[r²SCAN+rVV10] tetradymite (Bi2Te2S): compression modulus = 30 GPa